* tungsten trioxide (WO₃) (P4/nmm, No. 129), +4.5% shear deformation between [100] and [001]: LDA (remark: doubtful) electron effective mass 0.22 m₀; vs experiment: unstrained WO3 (P21/c): electron mass 0.9 m_e (298 K, approximate value)
* carbon dioxide (CO₂) (P4₂/mnm, No. 136): TASK electron effective mass 2.36 m₀
* Mg₃ZnSeTe₃ (P3m1, No. 156): GGA-PBEsol electron effective mass 0.14 m₀
* carbon (C) (C2/m, No. 12), -0.5% [100] uniaxial strain: GGA-PBEsol electron effective mass 0.44 m₀; vs experiment: unstrained C (diamond, Fd-3m): electron mass 0.386 m_e (single crystal, conductivity, time-resolved cyclotron resonance)